Simulation summary

crystal & symmetry & method & volume [Å3/atom] \\
\hline
Zn3SeTe2 & P-4m2 & Stillinger-Weber (force field) & 26.5 \\